HfTe<sub>2</sub> in P-3m1 was studied in optB88-vdW, where its lowest optical phonon at the zone centre (negative if imaginary) equals 93.96 cm⁻¹.
RbThCuS3 in Cmcm was studied in HSE06, where its computed smallest direct gap equals 3.039 eV.
ZnMnS<sub>2</sub> in Cm was studied in PBEsol, where its volume equals 19.5 Å³ per atom.
Within LDA, HfVGa<sub>4</sub> in Pmmm is found to have a net moment of 0.11 μB per atom.
Within r2SCAN, Cd₆SeSTe₄ in C222, no. 21 is found to have a mean electron mass of 0.09 electron masses.
Within PET-OMAD-S (machine-learned potential), CdHgSeTe in P3m1 is found to have a lowest optical phonon at the zone centre (negative if imaginary) of 20.02 cm⁻¹.
Ga<sub>2</sub>O<sub>3</sub> in R-3 was studied in PBEsol, where its computed smallest direct gap equals 2.920 eV. Experimentally, Ga2O3 (β, C2/m) has a smallest direct gap of 4.9 eV (ARPES).
Within PBE, ScAu2FeO4 in C2/m (-0.5% biaxial strain in the (001) plane) (remark: doubtful: the gap is so narrow that the bands may be crossed or inverted) is found to have a computed band gap of 0.11 eV.
Within SevenNet-0 (machine-learned potential), Zn<sub>2</sub>InAl<sub>3</sub>O<sub>8</sub> in R-3m is found to have an energy of formation of -2.33 eV per atom.
Si2CO6 in C2 (+2.4% uniaxial strain along [010]) was studied in PBE, where its hole mass (harmonic mean over directions) equals 2.509 m_e.
Ba<sub>3</sub>ZrPb<sub>2</sub>O<sub>9</sub> in P-3m1 was studied in SevenNet-0+D3(BJ) (machine-learned potential), where its elastic constant C44 equals 73.41 GPa.
FePtPdNi in Pmmm (-1% uniaxial strain along [010]) was studied in PBEsol, where its net moment equals 1.16 μB per atom.